Computed values

Formula, System, Theory, Remark, "O 1s core-level binding energy (CLBE, from the surface's pre-adsorption vacuum level, aligned to one measured peak) [eV]", E_B(O 1s) − E_B(substrate O 1s) [eV]
OH-terminated m-ZrO₂(1̄11) (4.5 bridging OH nm⁻²), "surface O atom (bonded to 3 Zr, and to Si of the adsorbate; 0.8 Å below the adsorbate-free surface's top heavy atom) beside intact adsorbed SiH3(NiPr2), 0.75 nm⁻² coverage", PBEsol ΔSCF on r²SCAN+rVV10 geometries, "its lab check passed, but had no case like this; a bond of the surface opens", 535.11, 0.28